Task: estimate the ωB97M-V//ωB97X-D3(BJ) result for the gas-phase dissociative electron attachment e⁻ + Ni(MeCp)(OH) → Ni(MeCp)⁻ + OH (remark: not checked against measurements; a ground state's spin is unsure).
Answer: thermodynamic threshold energy at 0 K 3.41 eV

Q: What does B2GP-PLYP-D3(BJ)//ωB97X-D3(BJ) give for the gas-phase ion-pair formation e⁻ + AlMe(OMe) → AlMe⁺ + OCH3⁻ + e⁻ (remark: not checked against measurements)?
A: The thermodynamic threshold energy at 0 K is 9.61 eV.

Task: estimate the r²SCAN ΔSCF on HSE06 geometries result for an O atom (bonded to 1 Al at 1.75 Å and 2 In at 2.05 to 2.09 Å; 0.3 Å into the InP from the interface) in a stack of Al$_{2}$O$_{3}$/InP(001) stack (In-terminated substrate) (remark: atoms' shifts narrowly missed their lab check; one small model of the interface; includes this model's interface dipole).
Answer: ΔBE(O 1s) vs. the amorphous Al$_{2}$O$_{3}$ interior mean -0.80 eV

Q: What does rev-vdW-DF2 give for BI3 adsorbed on Mo(110) (remark: some starts fell apart, so it may be short-lived)?
A: The ΔZPE_ads is 0 eV, the total net Bader charge summed over the adsorbate atoms is -0.27 e, the work function shift on adsorption at 1 adsorbate per 1.12 nm² is -0.67 eV and the maximum harmonic vibrational wavenumber of the adsorbate is 664 cm^-1.

Task: estimate the HSE06 on r²SCAN geometries result for cleavage along the (111) plane of silicon (Fd$\bar{3}$m) (cut between atomic planes 2.36 Å apart, reconstructed in a cell of 3.85 × 6.66 Å) (remark: not checked against measurements).
Answer: relaxed cleavage energy (sum over both faces, most stable structure found in r2SCAN) 2.98 J/m2

Task: estimate the transition-state theory on HSE06-D3(BJ)//r²SCAN+rVV10 result for the reaction O-H* + MoCl5 → O-MoCl4* + HCl at a full inhibitor layer of pyrrole (bound by pyrrole + OH* → C4H4N* + H2O; 2.7 per nm²) on amorphous Al$_{2}$O$_{3}$ with 7.2 OH/nm² (1.11 nm² cell, gas at 10 Pa) (remark: not checked against measurements; from a constrained structure, not a true saddle; its electronic state is in doubt; one patch of a glass that a learned potential made; the slab has a lower form; the true top may be higher; with estimated vibrations).
Answer: Arrhenius activation energy of the reaction from the adsorbed state at 400 °C 0.72 eV, log10[k(400 °C)/s⁻¹] for the adsorbed precursor state reacting 7.8 and lg of the reactive collision probability at the surface at 400 °C -0.1

Task: estimate the scalar-relativistic Hartree-Fock result for the Ar–Te pair (neutral atoms, isolated) (lowest electronic state found, head-on collision, by centre-of-mass energy) (remark: not checked against measurements).
Answer: r$_{min}$ at 1 eV 2.715 Å, r$_{min}$ at 3 eV 2.247 Å, r$_{min}$ at 10 eV 1.782 Å, r$_{min}$ at 30 eV 1.475 Å, r$_{min}$ at 100 eV 1.152 Å and r$_{min}$ at 300 eV 0.857 Å

Q: What does ωB97M-V/C-PCM//B3LYP-D4 give for the aqueous oxidation of the Ge-Ge bond of GeH(SiH3)2-GeH3 (a cluster model of SiGe) by peracetic acid (3 further explicit waters, etchant at 1 mol/L, one-step oxidation) (remark: this method missed its lab check; probably too high, as this functional overestimates saddles with a long O-O bond)?
A: The Gibbs energy of the transition state relative to the separated reactants (2 Ge-O bonds form, Ge-Ge breaks and O-O breaks, 25 °C) is 167.0 kJ/mol.

Q: What does r²SCAN give for W diffusing by the vacancy mechanism in nickel monosilicide (Pnma) (on Ni's site, paired with a vacancy of Ni, axes b < a < c) (remark: not checked against measurements; activation energies built on it missed their lab check)?
A: The migration barrier E$_{m}$ (∥ [010]) is 2.20 eV, the upper limit on the migration energy for diffusion in all three dimensions is 2.61 eV and the peak energy of the highest impurity–vacancy exchange step, measured from the most strongly bound impurity–vacancy pair is 2.20 eV.

Task: estimate the r²SCAN+rVV10 result for one palladium atom on an unsupported 1T-HfSe$_{2}$ monolayer with two selenium vacancies, one on each side, at the closest possible distance (remark: not checked against measurements; the empty opening is metastable; leaving the opening costs more).
Answer: activation energy for penetration of the sheet from the site where it lands 0.96 eV

Task: estimate the LAK result for ZrNi2 (Fd-3m) (r2SCAN structure) (remark: the lattice has imaginary phonons at 295 K in one or more functionals).
Answer: ρ₀λ figure of merit in the constant-mean-free-path approximation 12.2 ×10⁻¹⁶ Ω m²

Task: estimate the DD-PBE0 + transition-state theory with r²SCAN prefactors result for interstitial H in a-InGaZnO$_{4}$ cooled at a rate of 270 K ps⁻¹ (168-atom sample no. 4) (remark: a learned potential made the glass; the activation energy is too high, to judge by measurements; the highest saddle's energy is only estimated).
Answer: common logarithm of the defect's diffusion coefficient in cm² s⁻¹, charge state +1, 100 °C -20.9, common logarithm of the defect's diffusion coefficient in cm² s⁻¹, charge state +1, 200 °C -16.9, common logarithm of the defect's diffusion coefficient in cm² s⁻¹, charge state +1, 300 °C -14.2 and common logarithm of the defect's diffusion coefficient in cm² s⁻¹, charge state +1, 400 °C -12.4

Task: estimate the ωB97M-V//r²SCAN+rVV10 result for the reaction In* + 3 F* + H(Me2amd)(g) → In vacancy + InF2(Me2amd)(g) + HF(g) (Me2amd = N,N'-dimethylacetamidinate) at a top In atom (originally bonded to 6 F) on InF3(01-12) (1.17 nm² cell) (remark: r2SCAN+rVV10 missed its lab check on which materials etch).
Answer: overall reaction energy, normalized per atom removed 4.12 eV

Task: estimate the CCSD(T)//ωB97X-D3(BJ) result for the gas-phase dissociative electron attachment e⁻ + CHFI2 → CFI2⁻ + H (remark: not checked against measurements).
Answer: thermodynamic threshold energy at 0 K 1.49 eV

Task: estimate the scalar-relativistic r²SCAN result for the Lu–Hf pair (neutral atoms, isolated) (lowest electronic state found, the interaction energy over the bare nuclei's repulsion) (remark: not checked against measurements; lacks spin-orbit coupling, which matters here).
Answer: screening function Φ(R = 1.8 Å) 0.000128, screening function Φ(R = 2 Å) 3.51e-05, screening function Φ(R = 2.2 Å) -1.4e-05 and screening function Φ(R = 2.4 Å) -4.19e-05

Q: What does harmonic transition-state theory on RPBE//rev-vdW-DF2 give for the reaction Ru(tmm)(CO)3* → Ru(tmm)(CO)2* + CO* on Al-terminated RuAl(100) (tmm: trimethylenemethane) (remark: DFT didn't follow the whole path)?
A: The log10 of the forward rate constant in s⁻¹ at 200 °C is 4.3, the log10 of the forward rate constant in s⁻¹ at 300 °C is 5.6, the log10 of the forward rate constant in s⁻¹ at 400 °C is 6.6 and the log10 of the reactive sticking probability at 300 °C is -10.2.

Task: estimate the ωB97X-D3(BJ) result for gaseous NtBu⁺ (doublet, rearranged, cation of: tert-butylnitrene).
Answer: ZPE 3.357 eV

Task: estimate the HSE06 ΔSCF on r²SCAN geometries result for an O atom (neighbours Ga at 1.83 Å (which has 4 O), In at 2.13 Å (5 O), In at 2.16 Å (5 O)) in amorphous In-Ga-Zn oxide (In:Ga:Zn = 2:1:1) (defect-free, quenched sample 7) (remark: not checked against measurements; a learned potential made the glass).
Answer: ΔBE(O 1s) relative to the O mean in the defect-free film -0.10 eV

Task: estimate the ωB97M(2)//PBE0-D3(BJ) result for the gas-phase reaction InMe(OMe)2 → In(OMe)2 + Me (remark: not checked against measurements).
Answer: BDE at 298 K 263.4 kJ/mol

Task: estimate the HSE06 result for Ni on the Zn site (NiZn) in zinc telluride.
Answer: shortest Ni–Te separation, defect charge 0 2.58 Å, displacement of Ni from the lattice site in charge state 0 0.11 Å, shortest Ni–Te separation, defect charge -1 2.55 Å and displacement of Ni from the lattice site in charge state -1 0.05 Å

Task: estimate the transition-state theory on r²SCAN+rVV10 result for bis(ethylcyclopentadienyl)ruthenium adsorbed on a full inhibitor layer of bis(dimethylamino)dimethylsilane (bound by SiMe2(NMe2)2 + H* → SiC4H12N* + C2H7N; 2.3 per nm²) on hydroxylated monoclinic ZrO$_{2}$($\bar{1}$11) facet bearing 4.5 bridging OH groups per square nanometer (1.33 nm² cell, gas at 10 Pa) (remark: not checked against measurements; the reference layer relaxed to a lower form; with estimated vibrations).
Answer: log10 of the fractional coverage of physisorbed or chemisorbed intact molecules in equilibrium with the gas at 250 °C, not counting reactions -9.6

Q: What does r²SCAN+rVV10 give for HfO$_{2}$ (polar orthorhombic Pca2₁) doped with Sc on 6.25% of the cation sublattice and charge-balanced by vacancies on 1.56% of O sites ((001) film at -2% biaxial strain, one quasi-random Hf30Sc2O63 cell, single domain, axis 1 the long one and 3 along the polarization as counted from fluorite) (remark: not checked against measurements)?
A: The clamped-film piezoelectric coefficient d$_{33}$,f along the film normal is -1.57 pm/V.

Task: estimate the r²SCAN on rescaled PBEsol geometries result for cleavage along a (0001) plane decorated with H interstitials in cobalt (P6$_{3}$/mmc) (4.78 H per nm² or 1 per 4 primitive cells of the plane, neutral cell, cut between atomic planes 1.98 Å apart).
Answer: E$_{seg}$ per H atom (bulk → relaxed cleavage surface, negative values weaken cohesion) -0.68 eV and relative change in relaxed work of separation with respect to the pure crystal -11.8 %

Q: What does transition-state theory on r²SCAN+rVV10 give for the reaction B-O + H2O → B-OH + H-O of one molecule with one B-O bond in borophosphosilicate glass (Si$_{28}$B$_{6}$P$_{4}$O$_{75}$, B:P:Si = 3:2:14) (at one 1.36 Å bond picked for a low transition state, with the attacked B bonded to 3 O, and the leaving O to 1 B and 1 Si at an angle of 160° to the bond) (remark: not checked against measurements; the glass is a bond-switching model; may be several orders of magnitude too high; no tunnelling or back reaction)?
A: The lg k at 25 °C (rate constant k in s⁻¹, reactant molecule already beside the bond) is 0.6 and the base-10 logarithm of the per-bond reaction rate in s⁻¹ under equilibrium with the gas phase (p = 1 bar, T = 25 °C) is 0.4.